Computed values

Formula, Case, Method, Remark, ¹⁷O quadrupole coupling C_Q (eQV_zz/h) [MHz]
InGaZnO4 in the amorphous phase, "O atom (bonded to 2 In and 2 Ga; 3.84 Å from the defect) at interstitial H (charge -1; as a hydroxyl; nearest metals Zn at 2.6 Å, Zn at 2.7 Å, In at 2.7 Å, In at 2.9 Å and Zn at 3.4 Å)", LAK on r2SCAN geometries, "such values missed their lab check; a learned potential made the glass; it may ionize in a larger cell; metals trap two of the electrons, and in HSE06 such forms are almost never as stable as charge +1", 2.63